DFT results

Compound; System; Functional; Remark; Result
non-crystalline InGaZnO4 formed by cooling at 3 kelvin per picosecond; "O atom (of a hydroxyl; neighbours Zn at 1.94 Å (which has 4 O), In at 2.11 Å (5 O); H at 0.990 Å; 0.99 Å from the defect) at interstitial H (charge +1; as a hydroxyl; nearest metals Zn at 2.5 Å, In at 2.6 Å, Ga at 2.9 Å, Zn at 2.9 Å and Zn at 3.1 Å), 1 eV broadening, energy scale calibrated to ZnO's measured peak"; LAK with a full core hole on r2SCAN geometries; "such values missed their lab check; a learned potential made the glass; includes a lasting rearrangement of the glass"; "oxygen K-edge photoabsorption onset (defined by σ reaching 0.25 Mb) 532.94 eV; normalized first moment of the O K-edge XAS spectrum over 528–548 eV 539.60 eV; energy position of peak 1 of 3 in the O K-edge X-ray absorption near-edge structure 536.6 eV; energy of the 2nd of 3 maxima in the oxygen K-edge X-ray absorption spectrum 538.8 eV; position of the 3rd of 3 oxygen K-edge X-ray absorption peaks 541.1 eV"
amorphous In-Ga-Zn oxide (In:Ga:Zn = 1:3:2); O atom (neighbours Ga at 1.88 Å (which has 4 O), Ga at 1.91 Å (4 O), Ga at 2.10 Å (5 O), Zn at 2.13 Å (5 O)), defect-free, quenched sample 4, 1 eV broadening, energy scale calibrated to ZnO's measured peak; LAK with a full core hole on r2SCAN geometries; "such values missed their lab check; a learned potential made the glass"; "oxygen K-edge photoabsorption onset (defined by σ reaching 0.25 Mb) 532.92 eV; normalized first moment of the O K-edge XAS spectrum over 528–548 eV 538.73 eV; energy position of peak 1 of 2 in the O K-edge X-ray absorption near-edge structure 535.1 eV; energy of the 2nd of 2 maxima in the oxygen K-edge X-ray absorption spectrum 538.7 eV"
In-Ga-Zn oxide (amorphous, 1:1:2 metal atomic ratio); O atom (neighbours Zn at 1.88 Å (which has 4 O), In at 2.13 Å (5 O), In at 2.26 Å (6 O), In at 2.48 Å (6 O)), defect-free, quenched sample 2, 1 eV broadening, energy scale calibrated to ZnO's measured peak; LAK with a full core hole on r2SCAN geometries; "such values missed their lab check; a learned potential made the glass"; "oxygen K-edge photoabsorption onset (defined by σ reaching 0.25 Mb) 531.12 eV; normalized first moment of the O K-edge XAS spectrum over 528–548 eV 538.31 eV; energy position of peak 1 of 4 in the O K-edge X-ray absorption near-edge structure 533.0 eV; energy of the 2nd of 4 maxima in the oxygen K-edge X-ray absorption spectrum 538.8 eV; position of the 3rd of 4 oxygen K-edge X-ray absorption peaks 542.0 eV; E_peak (O K-edge XAS, peak 4 of 4) 545.5 eV"
amorphous In-Ga mixed oxide with a molar In-to-Ga ratio of 1:1; "O atom (neighbours In at 2.09 Å (which has 5 O), In at 2.09 Å (5 O), In at 2.15 Å (6 O); 2.42 Å from the defect) at an O vacancy (charge +2; the missing O was bonded to 3 In and 1 Ga; nearest metals Ga at 2.0 Å, In at 2.3 Å, In at 2.5 Å, In at 2.7 Å and In at 3.3 Å), 1 eV broadening, energy scale calibrated to ZnO's measured peak"; r2SCAN with half a core hole; "such values missed their lab check; a learned potential made the glass"; "oxygen K-edge photoabsorption onset (defined by σ reaching 0.25 Mb) 530.84 eV; normalized first moment of the O K-edge XAS spectrum over 528–548 eV 538.15 eV; energy position of peak 1 of 3 in the O K-edge X-ray absorption near-edge structure 532.3 eV; energy of the 2nd of 3 maxima in the oxygen K-edge X-ray absorption spectrum 534.1 eV; position of the 3rd of 3 oxygen K-edge X-ray absorption peaks 539.7 eV"
In-Ga-Zn oxide (amorphous, 1:2:1 metal atomic ratio); "O atom (neighbours Ga at 1.88 Å (which has 4 O), Ga at 1.94 Å (4 O), In at 2.16 Å (5 O), Zn at 2.29 Å (4 O); 2.33 Å from the defect) at an O vacancy (charge +2; the missing O was bonded to 2 Ga and 1 Zn; nearest metals Zn at 2.2 Å, Ga at 2.3 Å, Ga at 2.3 Å, Ga at 3.0 Å and Ga at 3.2 Å), 1 eV broadening, energy scale calibrated to ZnO's measured peak"; r2SCAN with a full core hole; "such values missed their lab check; a learned potential made the glass"; "oxygen K-edge photoabsorption onset (defined by σ reaching 0.25 Mb) 532.73 eV; normalized first moment of the O K-edge XAS spectrum over 528–548 eV 538.29 eV; energy position of peak 1 of 2 in the O K-edge X-ray absorption near-edge structure 535.0 eV; energy of the 2nd of 2 maxima in the oxygen K-edge X-ray absorption spectrum 537.4 eV"
amorphous In-Zn oxide (In:Zn = 1:3); "O atom (neighbours Zn at 1.93 Å (which has 4 O), Zn at 1.94 Å (4 O), Zn at 1.97 Å (4 O), Zn at 1.97 Å (4 O); 2.82 Å from the defect) at an O vacancy (charge 0; the missing O was bonded to 1 In and 3 Zn; nearest metals Zn at 1.7 Å, In at 1.9 Å, Zn at 2.1 Å, Zn at 2.4 Å and Zn at 3.2 Å), 1 eV broadening, energy scale calibrated to ZnO's measured peak"; r2SCAN with a full core hole; "such values missed their lab check; a learned potential made the glass; it may ionize in a larger cell"; "oxygen K-edge photoabsorption onset (defined by σ reaching 0.25 Mb) 532.39 eV; normalized first moment of the O K-edge XAS spectrum over 528–548 eV 538.87 eV; energy position of peak 1 of 3 in the O K-edge X-ray absorption near-edge structure 534.5 eV; energy of the 2nd of 3 maxima in the oxygen K-edge X-ray absorption spectrum 536.8 eV; position of the 3rd of 3 oxygen K-edge X-ray absorption peaks 543.4 eV"
In-Ga-Zn oxide (amorphous, 5:1:6 metal atomic ratio); "O atom (neighbours Ga at 1.86 Å (which has 4 O), Zn at 1.96 Å (4 O), In at 2.15 Å (5 O), Zn at 2.29 Å (4 O); 2.83 Å from the defect) at an O vacancy (charge +2; the missing O was bonded to 1 In, 1 Ga and 2 Zn; nearest metals In at 2.2 Å, Zn at 2.6 Å, Zn at 2.8 Å, Ga at 2.9 Å and Zn at 3.0 Å), 1 eV broadening, energy scale calibrated to ZnO's measured peak"; r2SCAN with half a core hole; "such values missed their lab check; a learned potential made the glass; the structure isn't a minimum in HSE06"; "oxygen K-edge photoabsorption onset (defined by σ reaching 0.25 Mb) 531.38 eV; normalized first moment of the O K-edge XAS spectrum over 528–548 eV 538.74 eV; energy position of peak 1 of 3 in the O K-edge X-ray absorption near-edge structure 535.4 eV; energy of the 2nd of 3 maxima in the oxygen K-edge X-ray absorption spectrum 537.6 eV; position of the 3rd of 3 oxygen K-edge X-ray absorption peaks 543.2 eV"